Simulation summary

According to r2SCAN-L, VMnIrPt (Pmmm) (remark: doubtful) has a volume of 14.0 A^3/atom.